Simulation summary

We ran PBEsol on BaAlBO4 (R3) and found that its atomic volume is 13.3 Å^3/atom.

When Rb3(BF4)F2 (P-42_1m) is calculated with r2SCAN, the atomic volume is 19.1 Å^3/atom.

When CrVO3 (P1) is calculated with r²SCAN+rVV10, the atomic volume is 9.7 Å^3/atom.

When zirconium cobalt hydride (Cmcm) is calculated with r²SCAN+rVV10, the atomic volume is 7.9 Å^3/atom.